At the PW91 level, a nanosheet of tungsten disulfide shows an ionization potential of 5.7 eV. At the r2SCAN+D3(BJ) level, a nanosheet of InGaS₂ (two layers, turned 180°, S over In) shows a calculated band gap of 1.8 eV. According to DFT (PBE), HfTiSi₂ [Pmc2₁, no. 26] (1 + 1 superlattice) has a density of states within about 0.4 eV of the Fermi level of 0.360 states/eV per atom. At the r2SCAN meta-GGA level, Rb2Li2SeS [P21/m] (4 + 4 superlattice) shows an energy of formation of -1.4 eV per atom. According to rev-vdW-DF2, a nanosheet of indium monoselenide has an ionization potential of 6.2 eV. At the DFT (PBEsol) level, Mn₂Cd₂AsPI₂ [P3m1, no. 156] (2 + 2 superlattice) (remark: doubtful: differences from other cells or methods may come from unequal k-meshes, smearings or other settings) shows a net moment of 1.1 μB per atom. According to r2SCAN meta-GGA, SnPbSi₂CGe₃ [Pm, no. 6] (2 + 2 superlattice) has a mean distance from Sn to its 2 nearest neighbours of 2.472 Å and a mean distance from Pb to its 2 nearest neighbours of 2.587 Å. According to DFT (PBEsol), NaLiMgGeO₄ [Cm, no. 8] (1 + 1 superlattice) has a mean distance from Li to its 6 nearest neighbours of 2.270 Å and a mean distance from Na to its 6 nearest neighbours of 2.310 Å. According to PET-OMat-S (machine-learned potential), AgCuPdSn [Pm, no. 6] has an elastic Debye temperature of 207.1 K. According to DFT (PBE), CoNiSi₂Ge₂ [P4/mmm, no. 123] (2 + 2 superlattice) has a density of 6.210 g/cm³, a mean distance to the nearest neighbour of 2.384 Å, a lattice constant a of 3.914 Å, a lattice constant c of 11.14 Å, a mean distance from Si to its 4 nearest neighbours of 2.346 Å and a mean distance from Ge to its 4 nearest neighbours of 2.460 Å. According to r2SCAN meta-GGA, a nanosheet of gallium telluride (two layers, parallel, Te over a hollow) has a calculated band gap of 1.2 eV. According to DFT (PBE), YTaSiGe [Pc] (2 + 2 superlattice) has a volume of 19 Å³ per atom. According to DFT (PBEsol), Mg₂SnGeO₆ [Pm, no. 6] (2 + 2 superlattice) has a density of 4.918 g/cm³, a mean distance to the nearest neighbour of 1.911 Å, a lattice constant a of 5.912 Å, a lattice constant b of 3.081 Å, a lattice constant c of 12.62 Å and a β of the conventional cell of 99.29 °. At the vdW-DF level, a sheet of WSSe (two layers, turned 180°, Se over S) (remark: doubtful) shows an ionization potential of 6.0 eV. According to LDA (VWN), a nanosheet of gallium selenide has a calculated band gap of 1.9 eV. At the DFT (PBE) level, rock-salt chromium nitride [Fm3̄m, no. 225] (remark: not the ground state) shows a net moment of 1.0 μB per atom. At the RPBE level, VSnS₄ [P3̄m1, no. 164] shows a net moment of 0.2 μB per atom. According to PET-OMat-S (machine-learned potential), SrLaPd₄Ge₄ [Pmmn, no. 59] (2 + 2 superlattice) has a bulk modulus of 85 GPa. At the HSEsol level, a nanosheet of BiAsSe₂Te (two layers, parallel, Te over Se) (remark: doubtful) shows an electron affinity of 5.3 eV. According to PET-MAD-S 1.6 (machine-learned potential), InGaAsBi [Pmm2, no. 25] has a bulk modulus of 47 GPa. At the DFT-LDA level, Ta₆SnSb [F4₁32, no. 210] (2 + 2 superlattice) shows a volume of 18 Å³ per atom. At the PET-OMat-S (machine-learned potential) level, CoPt₂Ni [Pmmm, no. 47] shows a shear modulus (Hill average) of 94.02 GPa, a Young's modulus (Hill average) of 242.0 GPa, a highest zone-centre vibration of the computed cell of 224.7 cm⁻¹, a Poisson's ratio (Hill average) of 0.287, a longitudinal speed of sound in a polycrystal of 4.469 km/s and a transverse speed of sound in a polycrystal of 2.442 km/s. According to DFT (PBE), W2SiGe [Pmm2] has an energy of formation of 0.1 eV per atom. According to DFT (PBE), ScInN₂ [P3m1, no. 156] (4 + 4 superlattice) has a calculated band gap of 0.6 eV.